Relaxed structures from a DFT study of an ordered monolayer of the sulfonic acid C10H5F17O3S (R-SO3H → RSO3* + ½ H2, R = 1H,1H,2H,2H-perfluorodecyl) on bare Ag(111)

They can include metastable forms, forms that only their symmetry keeps from distorting, and reference structures, such as a clean host or a free molecule. Many lattices were held, and may come from another functional. Learned potentials proposed many of the starting structures, and made any amorphous part.

A slab (16 Ag, 10 C, 17 F, 4 H, 3 O and 1 S atoms), relaxed in rev-vdW-DF2 with the first 8 atoms held:
51
Lattice="-5.7651 0 0 0 -4.9927 0 0 0 42" pbc="T T F"
Ag -2.882 -3.328 1
Ag 0 -3.328 1
Ag -4.324 -0.832 1
Ag -1.441 -0.832 1
Ag -4.324 -4.161 3.354
Ag -1.441 -4.161 3.354
Ag -2.883 -1.664 3.354
Ag 0 -1.664 3.354
Ag -2.883 -4.979 5.732
Ag -0.002 -4.987 5.721
Ag -4.319 -2.479 5.72
Ag -1.45 -2.476 5.726
Ag -2.885 -3.291 8.04
Ag -0.004 -3.32 8.031
Ag -4.35 -0.829 8.055
Ag -1.422 -0.827 8.075
O -2.948 -3.524 10.343
O -4.123 -0.697 10.378
O -1.643 -0.624 10.425
S -2.91 -4.941 10.78
H -4.532 -3.368 12.471
C -2.947 -4.866 12.563
H -2.086 -4.241 12.843
H -2.787 -0.897 12.933
H -5.085 -0.009 12.936
C -4.271 -4.27 13.05
C -4.13 -3.88 14.509
F -0.151 -2.326 14.486
F -3.226 -2.834 14.622
F -0.61 -4.441 14.992
F -3.621 -4.936 15.231
C -5.469 -3.43 15.175
C -5.393 -3.09 16.706
F -1.458 -1.557 16.726
F -4.499 -2.071 16.863
F -1.879 -3.686 17.212
F -4.933 -4.196 17.359
C -0.99 -2.665 17.371
C -0.88 -2.343 18.91
F -2.697 -0.792 18.976
F -5.754 -1.322 19.074
F -3.143 -2.926 19.419
F -0.412 -3.452 19.551
C -2.234 -1.92 19.589
C -2.129 -1.629 21.128
F -3.991 -0.1 21.247
F -1.24 -0.614 21.334
F -4.382 -2.207 21.746
F -1.686 -2.747 21.772
C -3.473 -1.21 21.814
F -3.217 -0.95 23.116

A slab (16 Ag, 10 C, 17 F, 4 H, 3 O and 1 S atoms), relaxed in rev-vdW-DF2 with the first 8 atoms held:
51
Lattice="2.8826 4.9927 0 -2.8826 4.9927 0 0 0 42" pbc="T T F"
Ag 0 1.664 1
Ag -1.441 4.161 1
Ag 1.441 4.161 1
Ag 0 6.657 1
Ag 0 3.329 3.354
Ag -1.441 5.825 3.354
Ag 1.441 5.825 3.354
Ag 0 8.321 3.354
Ag 0 0.009 5.686
Ag 0.004 4.992 5.698
Ag -1.437 7.487 5.702
Ag 1.43 7.484 5.697
Ag 0.007 1.692 8.009
Ag 1.45 4.147 8.003
Ag -1.447 4.161 8.015
Ag -0.023 6.643 8.065
O 2.035 4.512 10.243
O -0.451 1.956 10.33
O 0.128 6.069 10.452
S 1.557 5.827 10.749
H 1.46 3.572 12.492
C 1.752 5.73 12.523
H -0.041 0.787 12.674
H 1.289 6.635 12.945
C 1.168 4.439 13.106
H 0.069 4.482 13.152
C 1.722 4.267 14.509
F -1.336 6.899 14.539
F 0.221 9.138 14.455
C 1.186 3.016 15.272
F -0.179 3.094 15.289
F 1.44 5.392 15.253
F 0.17 7.599 16.693
C -1.174 7.837 16.742
F -1.729 5.517 16.876
F 1.469 4.01 17.409
C -1.834 6.685 17.57
F -0.274 1.992 17.725
F -0.319 5.409 18.935
C -1.164 6.475 19.005
F -0.433 7.574 19.349
F 2.723 5.212 19.721
C 0.668 1.222 20.135
F -0.061 2.363 20.319
F -1.06 4.563 21.412
C -1.61 5.804 21.518
F -0.634 6.693 21.873
F 2.065 4.97 22.368
C 0.236 0.761 22.69
F -0.213 1.995 23.003
F -2.033 5.23 23.776

A slab (16 Ag, 10 C, 17 F, 4 H, 3 O and 1 S atoms), relaxed in rev-vdW-DF2 with the first 8 atoms held:
51
Lattice="-5.7651 0 0 0 -4.9927 0 0 0 42" pbc="T T F"
Ag -2.882 -3.328 1
Ag 0 -3.328 1
Ag -4.324 -0.832 1
Ag -1.441 -0.832 1
Ag -4.324 -4.161 3.354
Ag -1.441 -4.161 3.354
Ag -2.883 -1.664 3.354
Ag 0 -1.664 3.354
Ag -2.876 -4.972 5.722
Ag -0.009 -4.974 5.721
Ag -4.326 -2.491 5.721
Ag -1.443 -2.482 5.733
Ag -4.325 -0.823 8.027
Ag -1.443 -0.795 8.037
Ag -5.745 -3.324 8.062
Ag -2.909 -3.325 8.069
O -1.414 -1.028 10.337
O -0.225 -3.186 10.388
O -2.705 -3.128 10.415
S -1.446 -2.444 10.778
H -5.636 -0.834 12.473
C -1.428 -2.361 12.56
H -2.304 -1.752 12.828
H -1.572 -3.385 12.934
H -5.059 -2.454 12.957
C -0.122 -1.736 13.056
F -4.323 -4.717 14.516
C -0.285 -1.341 14.511
F -1.206 -0.308 14.612
F -3.782 -1.831 14.98
F -0.785 -2.4 15.232
C -4.726 -0.858 15.183
C -4.811 -0.561 16.721
F -3.006 -3.99 16.753
F -5.74 -4.571 16.91
F -5.233 -1.7 17.338
F -2.555 -1.116 17.261
C -3.465 -0.107 17.398
C -3.607 -4.772 18.932
F -1.639 -3.419 19.001
F -4.43 -3.692 19.071
F -4.177 -0.852 19.55
F -1.452 -0.55 19.631
C -2.258 -4.44 19.663
C -2.436 -4.002 21.162
F -3.009 -2.766 21.196
F -0.228 -3.082 21.382
F -3.249 -4.886 21.811
C -1.107 -3.913 21.982
F -0.539 -0.136 22.131
F -1.399 -3.422 23.209

A slab (20 Ag, 10 C, 17 F, 4 H, 3 O and 1 S atoms), relaxed in rev-vdW-DF2 with the first 10 atoms held:
55
Lattice="-7.2064 2.4964 0 0 -4.9927 0 0 0 42" pbc="T T F"
Ag -2.882 -3.328 1
Ag 0 -3.328 1
Ag -4.324 -0.832 1
Ag -1.441 -0.832 1
Ag -5.765 1.664 1
Ag -1.441 -4.161 3.354
Ag -5.765 -1.664 3.354
Ag -2.883 -1.664 3.354
Ag 0 -1.664 3.354
Ag -4.324 0.832 3.354
Ag -4.334 -2.534 5.697
Ag -1.44 -2.519 5.719
Ag -5.774 -0.032 5.704
Ag -2.874 -0.036 5.711
Ag -0.008 -0.035 5.734
Ag -0.013 -3.383 8.033
Ag -4.32 -0.876 8.035
Ag -5.735 1.633 8.044
Ag -2.892 -3.371 8.05
Ag -1.488 -0.864 8.129
O -7.078 -0.654 10.314
O -5.951 1.538 10.349
O -1.205 -1.094 10.582
S -7.116 0.742 10.817
H -5.308 -0.914 12.224
H -4.699 0.743 12.459
C -6.858 0.574 12.583
C -5.448 0.014 12.802
H -0.443 -2.594 12.95
H -6.987 1.572 13.028
F -3.462 -1.852 13.85
F -2.908 0.29 14.045
C -5.201 -0.292 14.263
C -3.716 -0.697 14.55
F -6.02 -1.326 14.679
F -5.509 0.805 15.04
F -1.616 -2.521 15.69
F -1.029 -0.383 15.791
C -3.346 -0.92 16.058
C -1.85 -1.334 16.325
F -4.158 -1.898 16.553
F -3.59 0.246 16.726
F -6.89 -0.513 17.449
F -6.409 1.646 17.694
C -1.495 -1.499 17.852
C -7.2 0.626 18.137
F -2.292 -2.475 18.373
F -1.759 -0.322 18.49
F -4.986 -1.079 19.295
C -6.866 0.383 19.649
F -4.551 1.057 19.586
C -5.366 0.043 19.945
F -0.405 -3.155 20.118
F -7.171 1.505 20.365
F -5.236 -0.165 21.276

A slab (20 Ag, 10 C, 17 F, 4 H, 3 O and 1 S atoms), relaxed in rev-vdW-DF2 with the first 10 atoms held:
55
Lattice="-7.2064 2.4964 0 0 -4.9927 0 0 0 42" pbc="T T F"
Ag -2.882 -3.328 1
Ag 0 -3.328 1
Ag -4.324 -0.832 1
Ag -1.441 -0.832 1
Ag -5.765 1.664 1
Ag -1.441 -4.161 3.354
Ag -5.765 -1.664 3.354
Ag -2.883 -1.664 3.354
Ag 0 -1.664 3.354
Ag -4.324 0.832 3.354
Ag -4.347 -2.522 5.724
Ag -1.448 -2.534 5.694
Ag -5.767 -0.031 5.735
Ag -2.904 -0.036 5.708
Ag -0.002 -0.036 5.708
Ag -2.9 -3.372 8.048
Ag -0.058 -3.36 8.021
Ag -1.467 -0.874 8.038
Ag -4.297 -0.866 8.109
Ag -5.78 1.606 8.076
O -7.01 -0.919 10.294
O -5.925 1.866 10.418
O -4.55 -1.08 10.513
S -5.856 -1.7 10.811
H -1.013 -4.129 12.229
C -6.081 -1.659 12.588
H -0.412 -0.699 12.84
C -0.301 -4.601 12.926
H -5.892 -0.614 12.876
H -5.306 -2.302 13.032
F -2.953 -3.614 13.898
C -0.683 -4.174 14.326
F -2.479 -0.746 14.315
F -0.465 -2.814 14.477
C -2.181 0.542 14.67
F -7.112 -2.317 15.268
F -4.76 -0.058 15.717
F -4.469 -2.871 16.019
C -2.55 0.736 16.181
C -4.09 0.884 16.448
F -1.939 -3.131 16.644
F -2.073 -0.339 16.874
F -6.773 0.292 17.546
F -6.193 -2.601 17.982
C -4.476 0.723 17.965
F -4.261 -0.577 18.322
C -5.963 1.087 18.305
F -3.652 -3.467 18.698
F -1.472 -2.078 19.48
C -6.348 0.905 19.814
F -0.941 0.018 19.864
C -0.634 -1.265 20.155
F -6.124 -0.387 20.192
F -5.568 1.728 20.574
F -0.816 -1.46 21.482

A slab (20 Ag, 10 C, 17 F, 4 H, 3 O and 1 S atoms), relaxed in rev-vdW-DF2 with the first 10 atoms held:
55
Lattice="-7.2064 2.4964 0 0 -4.9927 0 0 0 42" pbc="T T F"
Ag -2.882 -3.328 1
Ag 0 -3.328 1
Ag -4.324 -0.832 1
Ag -1.441 -0.832 1
Ag -5.765 1.664 1
Ag -1.441 -4.161 3.354
Ag -5.765 -1.664 3.354
Ag -2.883 -1.664 3.354
Ag 0 -1.664 3.354
Ag -4.324 0.832 3.354
Ag -4.323 -2.528 5.718
Ag -1.459 -2.523 5.724
Ag -5.769 -0.039 5.695
Ag -2.888 -0.028 5.737
Ag -0.018 -0.038 5.703
Ag -0.009 -3.377 8.045
Ag -4.374 -0.88 8.048
Ag -5.784 1.615 8.039
Ag -2.893 -3.34 8.083
Ag -1.412 -0.878 8.088
O -2.884 -3.602 10.444
O -1.695 -0.768 10.434
O -4.169 -0.71 10.357
S -2.926 -0.041 10.814
H -4.065 -1.97 12.548
C -3.022 -0.071 12.603
H -3.861 0.592 12.846
H -2.335 -2.098 12.929
H -2.087 0.368 12.981
C -3.241 -1.496 13.105
F -5.829 -2.16 14.353
F -5.306 -0.007 14.482
C -3.535 -1.592 14.595
F -3.296 -2.89 15.006
C -5.013 -1.251 14.982
F -2.696 -0.774 15.319
F -0.258 -2.71 15.988
F -0.236 -4.855 16.547
C -5.35 -1.243 16.513
C -6.894 -1.141 16.817
F -4.897 -2.399 17.077
F -4.694 -0.192 17.081
F -2.114 -2.162 17.943
F -2.145 0.633 18.235
C -0.023 -3.233 18.298
F -6.731 0.512 18.527
C -1.556 -3.198 18.635
F -6.613 -1.624 19.136
F -4.202 -3.517 19.901
F -3.644 -1.394 20.029
C -1.866 -3.012 20.162
C -3.353 -2.635 20.473
F -1.077 -2.028 20.683
F -1.595 -4.181 20.809
F -3.532 -2.665 21.813

A slab (24 Ag, 10 C, 17 F, 4 H, 3 O and 1 S atoms), relaxed in rev-vdW-DF2 with the first 12 atoms held:
59
Lattice="-8.6477 0 0 0 -4.9927 0 0 0 42" pbc="T T F"
Ag -5.765 -3.328 1
Ag -2.882 -3.328 1
Ag 0 -3.328 1
Ag -7.206 -0.832 1
Ag -4.324 -0.832 1
Ag -1.441 -0.832 1
Ag -7.206 -4.161 3.354
Ag -4.324 -4.161 3.354
Ag -1.441 -4.161 3.354
Ag -5.765 -1.664 3.354
Ag -2.883 -1.664 3.354
Ag 0 -1.664 3.354
Ag -8.635 -4.989 5.732
Ag -7.209 -2.482 5.732
Ag -4.325 -2.495 5.717
Ag -1.439 -2.493 5.703
Ag -5.773 -0.007 5.738
Ag -2.889 -0.004 5.712
Ag -5.781 -3.301 7.997
Ag -2.853 -3.334 8.046
Ag -4.289 -0.841 8.046
Ag -0.029 -3.329 8.077
Ag -7.256 -0.832 8.148
Ag -1.44 -0.842 8.072
O -5.672 -3.47 10.238
O -4.505 -0.65 10.342
O -6.952 -0.535 10.683
S -5.663 -4.839 10.819
H -3.794 -3.086 11.892
H -3.156 -4.707 12.262
C -5.291 -4.524 12.548
C -3.874 -3.94 12.584
H -6.06 -3.823 12.908
F -1.691 -2.15 13.117
H -5.37 -0.483 13.09
F -1.267 -4.258 13.676
C -3.481 -3.456 13.962
C -1.951 -3.129 14.045
F -4.185 -2.307 14.29
F -8.174 -1.465 14.591
F -3.784 -4.395 14.918
F -7.866 -3.578 15.191
C -1.417 -2.66 15.441
C -8.509 -2.415 15.513
F -2.05 -1.496 15.765
F -6.082 -0.79 16.108
F -1.737 -3.613 16.363
F -5.818 -2.906 16.733
C -8.002 -1.95 16.931
C -6.447 -1.731 17.028
F -8.619 -0.774 17.247
F -3.945 -0.159 17.665
F -8.356 -2.895 17.848
F -3.745 -2.236 18.359
C -5.945 -1.257 18.436
C -4.395 -1.068 18.554
F -6.519 -0.057 18.737
F -6.309 -2.172 19.381
F -4.119 -0.625 19.803

A slab (24 Ag, 10 C, 17 F, 4 H, 3 O and 1 S atoms), relaxed in rev-vdW-DF2 with the first 12 atoms held:
59
Lattice="-8.6477 0 0 0 -4.9927 0 0 0 42" pbc="T T F"
Ag -5.765 -3.328 1
Ag -2.882 -3.328 1
Ag 0 -3.328 1
Ag -7.206 -0.832 1
Ag -4.324 -0.832 1
Ag -1.441 -0.832 1
Ag -7.206 -4.161 3.354
Ag -4.324 -4.161 3.354
Ag -1.441 -4.161 3.354
Ag -5.765 -1.664 3.354
Ag -2.883 -1.664 3.354
Ag 0 -1.664 3.354
Ag -7.211 -2.485 5.739
Ag -4.331 -2.501 5.717
Ag -1.443 -2.495 5.705
Ag -8.637 0 5.731
Ag -5.779 -0.009 5.739
Ag -2.891 -0.006 5.709
Ag -5.787 -3.303 8.011
Ag -2.854 -3.337 8.044
Ag -4.291 -0.845 8.034
Ag -0.032 -3.331 8.077
Ag -1.442 -0.843 8.073
Ag -7.258 -0.832 8.157
O -5.595 -3.51 10.253
O -4.462 -0.708 10.328
O -6.904 -0.559 10.692
S -5.604 -4.884 10.822
H -3.723 -3.143 11.912
H -3.076 -4.771 12.241
C -5.21 -4.6 12.55
C -3.794 -4.013 12.586
H -5.977 -3.91 12.937
H -5.28 -0.572 13.074
F -1.645 -2.185 13.152
F -1.166 -4.302 13.624
C -3.392 -3.561 13.972
C -1.869 -3.203 14.046
F -4.116 -2.438 14.342
F -8.091 -1.563 14.596
F -3.665 -4.534 14.903
F -7.77 -3.677 15.186
C -1.324 -2.776 15.451
C -8.418 -2.519 15.515
F -1.967 -1.63 15.82
F -5.959 -0.941 16.123
F -1.625 -3.76 16.345
F -5.747 -3.058 16.767
C -7.911 -2.049 16.933
C -6.354 -1.868 17.046
F -8.5 -0.853 17.221
F -3.846 -0.3 17.716
F -8.3 -2.969 17.861
F -3.661 -2.388 18.381
C -5.857 -1.399 18.458
C -4.306 -1.219 18.588
F -6.428 -0.199 18.764
F -6.23 -2.318 19.395
F -4.037 -0.795 19.845

A slab (24 Ag, 10 C, 17 F, 4 H, 3 O and 1 S atoms), relaxed in rev-vdW-DF2 with the first 12 atoms held:
59
Lattice="-1.4413 7.4891 0 -5.7651 0 0 0 0 42" pbc="T T F"
Ag -5.765 1.664 1
Ag -2.882 1.664 1
Ag -4.324 4.161 1
Ag -1.441 4.161 1
Ag -5.765 6.657 1
Ag -2.882 6.657 1
Ag -4.324 0.832 3.354
Ag -1.441 0.832 3.354
Ag -5.765 3.329 3.354
Ag -2.883 3.329 3.354
Ag -4.324 5.825 3.354
Ag -1.441 5.825 3.354
Ag -5.728 0.039 5.721
Ag -2.858 0.05 5.728
Ag -4.293 2.529 5.713
Ag -1.423 2.521 5.712
Ag -5.739 5.041 5.71
Ag -2.86 5.039 5.706
Ag -1.407 4.193 8.049
Ag -2.824 6.672 8.008
Ag -5.74 1.728 8.055
Ag -2.868 1.749 8.104
Ag -4.298 4.2 8.055
Ag -5.73 6.684 8.077
O -2.822 7.256 10.224
O -5.192 6.572 10.392
O -3.117 1.461 10.638
S -2.717 0.057 10.821
H -2.754 5.512 11.88
C -3.89 7.234 12.568
C -3.388 5.792 12.736
H -4.23 5.086 12.787
H -1.698 0.487 12.878
F -1.187 3.932 13.075
H -4.838 7.426 13.092
F -1.459 6.514 13.932
C -2.545 5.651 13.983
F -3.04 3.334 14.147
C -1.98 4.202 14.164
F -5.622 2.139 14.56
F -3.27 5.993 15.102
F -5.822 4.781 15.437
C -1.14 3.946 15.464
C -0.622 2.469 15.644
F -1.704 1.637 15.684
F -4.238 0.417 16.106
F -1.913 4.257 16.543
C -5.531 2.241 16.948
F -4.434 3.051 16.889
C -5.037 0.763 17.159
F -1.797 7.424 17.185
F -4.334 6.166 17.703
F -0.522 2.595 18.027
C -4.228 0.529 18.482
F -3.13 1.339 18.492
C -5.164 6.55 18.694
F -6.2 5.686 18.761
F -5.017 0.835 19.552
F -4.486 6.503 19.865
